Simulation summary

Q: What does GGA-PBEsol give for rhombohedral MnTiBr6 (R-3) (remark: without LO-TO splitting)?
A: The highest phonon wavenumber at q = 0 (without LO–TO splitting) is 231 cm^-1.

Task: estimate the r²SCAN result for hexagonal KCoO2 (P6_3/mmc) (remark: without LO-TO splitting).
Answer: highest phonon wavenumber at q = 0 (without LO–TO splitting) 619 cm^-1

Q: What does GGA-PBEsol give for cubic Sn3As4 (P-43m) (external pressure of 1 GPa) (remark: without LO-TO splitting)?
A: The highest phonon wavenumber at q = 0 (without LO–TO splitting) is 224 cm^-1.

Task: estimate the PET-OMat-S (machine-learned potential) result for rhombohedral Mg2Pb3SSe4 (R3m) (remark: without LO-TO splitting).
Answer: highest phonon wavenumber at q = 0 (without LO–TO splitting) 269 cm^-1

Task: estimate the r2SCAN+D3(BJ) result for monoclinic C7H3IN4 (P2_1) (external pressure of 4.5 GPa) (remark: without LO-TO splitting).
Answer: highest phonon wavenumber at q = 0 (without LO–TO splitting) 3252 cm^-1

Q: What does GGA-PBEsol give for Y4ZrN5 (I4/m) (remark: without LO-TO splitting)?
A: The highest phonon wavenumber at q = 0 (without LO–TO splitting) is 500 cm^-1.

Task: estimate the PET-MAD-S 1.6 (machine-learned potential) result for orthorhombic SnGe3C6 (Imm2) (remark: without LO-TO splitting).
Answer: highest phonon wavenumber at q = 0 (without LO–TO splitting) 1061 cm^-1

Task: estimate the GGA-PBEsol result for tetragonal Au4Pb (I4/m) (remark: without LO-TO splitting).
Answer: highest phonon wavenumber at q = 0 (without LO–TO splitting) 153 cm^-1